Computed values

| Compound | Symmetry | Case | Method | Remark | Electron affinity (EA) [eV] | observed |
|---|---|---|---|---|---|---|
| (010)-oriented PbCl2-type strontium fluoride surface | - | 3.8 Å film | LDA | - | 1.89 | - |
| stishovite (silica) | #136 | (100) facet, 12.7 Å film | PBE | - | 4.00 | SiO2 (amorphous): electron affinity 0.9 eV (298 K) |
| (110)-oriented tetragonal aluminum tantalate surface | #109 | 9.2 Å film | vdW-DF-C09 | - | 5.02 | - |
| (001)-oriented cubic palladium ditelluride surface | #205 | 6.6 Å film | PBEsol | - | 4.71 | - |
| CdI2-type tin diselenide | - | two-dimensional structure, 1 layer | r2SCAN | - | 5.26 | SnSe2 (P-3m1): electron affinity 5.18 eV (n-type) |
| (100)-oriented orthorhombic Al2PAs surface | #31 | 7.9 Å film | rSCAN | - | 4.36 | - |
| (11-20)-oriented wurtzite boron nitride surface | - | 5.1 Å film | HSE06@PBE | - | 2.04 | BN (cubic, F-43m): electron affinity -0.3 eV |
| (010)-oriented monoclinic In2GaAlAs4 surface | #8 | 8.3 Å film | HSE06@PBE | - | 3.70 | - |
| monoclinic Ga2TeSe | #8 | two-dimensional structure, 2 layers | LDA | doubtful | 4.21 | - |
| HfO2 | Pca21 | (100) surface, 10.4 Å film | PBEsol | doubtful: a label or description may not fit the structure that was computed | 3.08 | HfO2 (phase not stated): electron affinity 2.7 eV |
| (110)-oriented pyrite-type zinc diselenide surface | - | 8.8 Å film | PBEsol | - | 4.31 | - |
| InGa2Al2As5 | Cm | (010) surface, 4.1 Å film | PBE+D3(BJ) | - | 3.64 | - |
| monoclinic Ga4TeSe2S | #10 | two-dimensional structure, 1 layer | HSE06@PBE | doubtful | 3.82 | - |
| (001)-oriented tetragonal Ag4WO4 surface | #139 | 4.8 Å film | revTPSS | - | 3.73 | - |
| (11-20)-oriented rhombohedral Al2PSb surface | #160 | 4.1 Å film | PBE | - | 3.66 | - |
| (11-20)-oriented hexagonal SiGe surface | #187 | 5.9 Å film, hydrogen-capped | r2SCAN | - | 3.02 | - |
| (11-20)-oriented trigonal In3AsSb2 surface | #156 | 6.8 Å film | revPBE | - | 4.16 | - |
| CsLuS2 | R-3m | (11-20) surface, 8.1 Å film | r2SCAN | - | 1.54 | - |
| monoclinic SnPtSe4 | #10 | two-dimensional structure, 1 layer | r2SCAN+SOC | - | 4.77 | - |
| orthorhombic antimony telluride | #62 | two-dimensional structure, 2 layers | PBE+D3(BJ) | - | 4.07 | - |
| (0001)-oriented trigonal lutetium fluoride surface | #165 | 3.4 Å film | optB88-vdW | - | 2.84 | - |
| (111)-oriented cubic lead fluoride surface | #225 | 13.8 Å film | HSE06@PBE | - | 2.20 | - |
| (100)-oriented orthorhombic CdHg4S5 surface | #44 | 4.2 Å film | r2SCAN | - | 4.19 | - |
| orthorhombic PAsO4 | #62 | two-dimensional structure, 2 layers | r2SCAN+D3(BJ) | - | 4.41 | - |
| tin disulfide | - | two-dimensional structure | r2SCAN | - | 5.15 | - |
| Ga2Al3As5 | - | (100) thin film, about 8 Å thick ({110} on the underlying cubic axes), with Sb for the outermost As | PBE0@PBE | - | 3.49 | - |
| ScIn2Cu3O6 | C2/m | (010) surface, 9.8 Å film | r2SCAN | - | 3.49 | - |
| monoclinic SnSSe | #12 | two-dimensional structure, 3 layers | optB86b-vdW | - | 5.47 | - |
| monoclinic SnMoO5 | #11 | two-dimensional structure, 2 layers | HSE06@PBE | - | 5.38 | - |
| GeSnSSe | R3m | (11-20) surface, 4.0 Å film | r2SCAN | - | 3.67 | - |
| (001)-oriented orthorhombic barium carbonate surface | #62 | 4.4 Å film | LDA | - | 1.15 | - |
| monoclinic WMo2S6 | #8 | two-dimensional structure, 2 layers | r2SCAN+D3(BJ) | doubtful | 4.36 | - |